monoclinic Ir2AuCu21 [P2/m, #10] / r2SCAN+rVV10 / density of states within about 0.4 eV of the Fermi level: 0.440 states/eV per atom
tetragonal PtNi2Al3 [P4/mmm, #123] / PBEsol / reflectance at 589 nm: 41.88 % / refractive index at 589 nm: 2.572 / extinction coefficient at 589 nm: 2.223 / refractive index at 193 nm: 1.825 / extinction coefficient at 193 nm: 2.087
tetragonal ordered AcSc2O4I0.5Br0.5 [I4/mmm, #139] / PBEsol / energy of formation: -3.10 eV per atom
CePt [Pm-3m] / rSCAN (remark: doubtful: it includes the strain energy of another functional's geometry) / energy of formation: -0.97 eV per atom [experimental value: CePt (Cmcm): formation enthalpy = -207.6 kJ/mol (298 K, high temperature calorimetry)]
Pt2AgCu3 [P4/mmm] / PBEsol / elastic constant C33: 198.4 GPa / elastic constant C44: 99.79 GPa / Poisson's ratio (Hill average): 0.356 / longitudinal speed of sound in a polycrystal: 4.372 km/s / transverse speed of sound in a polycrystal: 2.069 km/s / elastic Debye temperature: 291.2 K
MoWIr6Ge8 [R3] / MACE-MPA-0 (machine-learned potential) / shear modulus (Hill average): 34.93 GPa / Young's modulus (Hill average): 88.96 GPa / elastic constant C11: 112.5 GPa / elastic constant C12: 29.16 GPa / elastic constant C13: 36.13 GPa / elastic constant C33: 175.6 GPa
monoclinic C4H7I2NTe2 [Cc, #9], uniaxial [001] strain of +1.2% / HSE06 / theoretical band gap: 2.75 eV
orthorhombic LaVO3 [Imma, #74] / vdW-DF-C09 / theoretical band gap: 0.00 eV [experimental value: LaVO3 (Pnma): optical gap = 1.0 eV (indirect absorption edge, approximate)]
orthorhombic B8P6SbAs [Amm2, #38], uniaxial [001] strain of -3.6% / GW (G0W0 from r2SCAN) / theoretical smallest direct gap: 1.367 eV
cubic Rh2AgGe [Pm-3m, #221] / PBEsol / bulk modulus: 196 GPa
MgCoZn2O6 [R3], at 5 GPa / PBEsol / net moment: 0.30 μB per atom
tetragonal YV2Co2 [I4/mmm, #139] / r2SCAN (remark: doubtful: it includes the strain energy of another functional's geometry) / energy of formation: -0.07 eV per atom